We ran DFT (LDA) on the Br_Se defect (site 3 of 3) in MoWSSe₃ in P3m1 (1/12 substitution) (remark: doubtful) and found that its total spin moment per cell is 0.038 Bohr magnetons and its maximum spin magnetic moment on a single atom is 0.010 Bohr magnetons. We ran rVV10 on the Pb_Sb defect in GaGe₂SbTe₅ in P3m1 (1/4 substitution) and found that its cell length a is 4.278 angstrom, its c-axis lattice parameter is 17.04 angstrom, its average distance from the impurity site to the 6 nearest atoms is 3.223 angstrom and its relative variation of the volume per atom is 0.210 %. We ran rev-vdW-DF2 on a (1 0 0)-oriented BaCu₂As₂ surface in I4/mmm (film 4.2 angstroms in thickness) and found that its workfunction is 3.3 eV. When the neutral Va_O defect (4-fold site) in ZrNbO₄ in P4̄m2 (24-atom supercell) is calculated with DFT-PBE (remark: doubtful), the DOS near EF (about ±0.4 eV) is 0.335 states/eV per atom. When SnPtSe4 in P2/m is calculated with PBE+D3(BJ), the average interlayer spacing is 5.346 angstrom. When the (110) surface of TaNbRu2 in P4/mmm (8.6 Å film) is calculated with DFT (r2SCAN), the DOS near EF (about ±0.2 eV) is 0.879 states/eV per atom. When Cs₃La₃Si₂I₄ in Cc is calculated with hybrid DFT (HSE06), the theoretical largest Eg near the Fermi energy is 1.028 eV and the theoretical E_gap (HOMO-LUMO) is 1.028 eV. We ran DFT (r2SCAN) on the P_Si defect in C40 MoSi₂ (16.7% P doping) and found that its cell length a is 4.592 angstrom, its c-axis lattice parameter is 6.607 angstrom, its average distance from the impurity site to the 10 nearest atoms is 2.612 angstrom and its relative variation of the volume per atom is 0.456 %.